Simulation summary

At the r²SCAN level, Au_Ni^0 in tetragonal Ni4AuGa3 (P4/mmm) (cell size N_atoms = 32) shows an average DOS within approximately ±0.4 eV of the Fermi level of 0.469 states/eV per atom.
According to GAM, Nb_Ta (site 4 of 4) in trigonal Ta4Cr2C3 (P3m1) (on 1 of 16 sublattice sites) has an average DOS within approximately ±0.4 eV of the Fermi level of 0.444 states/eV per atom.
According to r²SCAN, orthorhombic Ti3VN2 (Imma) has an average DOS within approximately ±0.4 eV of the Fermi level of 0.565 states/eV per atom and an energy relative to the composition-weighted average of Ti2N and V2N in their P42/mnm forms of 1.345 meV atom⁻¹.
According to LDA, monoclinic InAg17Te12 (C2) has an average DOS within approximately ±0.4 eV of the Fermi level of 0.390 states/eV per atom.
At the SOGGA level, In_Au in monoclinic YNiAu (P21/c) (on 1 of 8 sublattice sites) shows an average DOS within approximately ±0.4 eV of the Fermi level of 0.692 states/eV per atom.
At the LDA level, Ru_Ir in trigonal IrGe4 (P3121) (on 1 of 6 sublattice sites) shows an average DOS within approximately ±0.4 eV of the Fermi level of 0.267 states/eV per atom.
At the HSE level, trigonal Hf2Ta2CN3 (P-3m1) shows an average DOS within approximately ±0.4 eV of the Fermi level of 0.249 states/eV per atom.
According to SOGGA, tetragonal V5S4 (I4/m) has an average DOS within approximately ±0.4 eV of the Fermi level of 0.600 states/eV per atom.
At the r²SCAN level, tetragonal Ca6YSe8 (I4/mmm) shows an average DOS within approximately ±0.4 eV of the Fermi level of 0.400 states/eV per atom.
According to HSE12s, Ir_Ru (14-fold site) in tetragonal CaNb2Ru3 (P4/mmm) (on 1 of 12 sublattice sites) has an average DOS within approximately ±0.4 eV of the Fermi level of 0.549 states/eV per atom.
According to vdW-DF-C09, rhombohedral Rh3Cu5 (R-3m) has an average DOS within approximately ±0.4 eV of the Fermi level of 0.922 states/eV per atom.
At the GGA-PBEsol level, Pb_As in tetragonal BaRh2GaAs (I4mm) (on 1 of 5 sublattice sites) shows an average DOS within approximately ±0.4 eV of the Fermi level of 0.363 states/eV per atom.
According to HSE, SrCa3Pt (Pm-3m) has an average DOS within approximately ±0.4 eV of the Fermi level of 0.564 states/eV per atom, a shear modulus (VRH average) of 16.47 GPa, a Hill Young's modulus E_H of 41.25 GPa, a stiffness matrix element C11 of 56.30 GPa, a stiffness matrix element C12 of 13.48 GPa and a stiffness matrix element C44 of 13.80 GPa.
At the WC level, hexagonal SrAu3Zn2 (P6/mmm) shows an average DOS within approximately ±0.4 eV of the Fermi level of 0.381 states/eV per atom.
According to HSE, In_Sb in tetragonal Cu3SbSe4 (I-42m) (on 1 of 4 sublattice sites) has an average DOS within approximately ±0.4 eV of the Fermi level of 0.268 states/eV per atom.
According to WC, Ru9Ir (P-6m2) (remark: doubtful: the average over energy may be far from the value at the Fermi level itself, and can even change the other way) has an average DOS within approximately ±0.4 eV of the Fermi level of 0.835 states/eV per atom.
At the r2SCAN+SOC level, Vac_La^0 (12-fold site) in tetragonal La5Pd2Au (I4/mcm) (cell size N_atoms = 32) shows an average DOS within approximately ±0.4 eV of the Fermi level of 1.077 states/eV per atom.
According to r²SCAN, Ta_Nb (next to 3 Nb, 1 Ru and 12 V) in rhombohedral Nb3V8Ru (R3m) (doped with 16.7% tantalum) has an average DOS within approximately ±0.4 eV of the Fermi level of 0.780 states/eV per atom.
At the GGA-PBEsol level, cubic Cu4ZnSn (F-43m) shows an average DOS within approximately ±0.4 eV of the Fermi level of 0.262 states/eV per atom.
According to BLYP, H_i^0 in trigonal SrLaAg2Ge2 (P-3m1) (cell size N_atoms = 24) has an average DOS within approximately ±0.4 eV of the Fermi level of 0.514 states/eV per atom.
According to SOGGA, cubic Ti2Ni (Fd-3m) has an average DOS within approximately ±0.4 eV of the Fermi level of 1.445 states/eV per atom.
At the r²SCAN level, Cl_O in monoclinic YAsO (Cm) (on 1 of 10 sublattice sites) shows an average DOS within approximately ±0.4 eV of the Fermi level of 0.144 states/eV per atom.
According to GGA-PBEsol, cubic Ti2FeIr (Fm-3m) has an average DOS within approximately ±0.4 eV of the Fermi level of 0.697 states/eV per atom, a spin polarization near the Fermi level of 43.35 % and a maximum local spin moment of 1.151 μ_B.
According to BEEF-vdW, a neutral Ge vacancy (4-fold site) in Sr2Pt4NiGe3 (P-4m2) (30-atom cell) has an average DOS within approximately ±0.4 eV of the Fermi level of 0.670 states/eV per atom.
According to r2SCAN+rVV10, Vac_Ge^0 (next to 4 Si) in monoclinic ordered Ge1.5Si3.5C (Cm) (cell size N_atoms = 36) has an average DOS within approximately ±0.4 eV of the Fermi level of 0.098 states/eV per atom.
At the r2SCAN+SOC level, Co_Si (site 5 of 5) in monoclinic Sn6Si5C (Cm) (on 1 of 15 sublattice sites) shows an average DOS within approximately ±0.4 eV of the Fermi level of 0.156 states/eV per atom.
At the r2SCAN+SOC level, Ba2IrRh3Ga10 (Cm) shows an average DOS within approximately ±0.4 eV of the Fermi level of 0.426 states/eV per atom.
At the HSE level, a neutral Nb-on-Ru antisite in NbRuIr2 (P4/mmm) (32-atom cell) shows an average DOS within approximately ±0.4 eV of the Fermi level of 0.491 states/eV per atom.
At the r²SCAN level, CrIrCo2 (Cmcm) (remark: doubtful) shows an average DOS within approximately ±0.4 eV of the Fermi level of 0.688 states/eV per atom, a spin polarization near the Fermi level of -55.05 % and a maximum local spin moment of 2.823 μ_B.
According to HSE, Pb substituting for Hf (site 2 of 2) in Hf3Ti2N5 (I4/mmm) (1 in 15) has an average DOS within approximately ±0.4 eV of the Fermi level of 0.307 states/eV per atom.
At the HSE level, Ta_Hf (6-fold site) in tetragonal Hf3Ge2 (P4/mbm) (on 1 of 18 sublattice sites) shows an average DOS within approximately ±0.4 eV of the Fermi level of 0.476 states/eV per atom.
At the MS0 level, Pd substituting for Si in orthorhombic PtSi (Pnma) (1 in 16) shows an average DOS within approximately ±0.4 eV of the Fermi level of 0.217 states/eV per atom.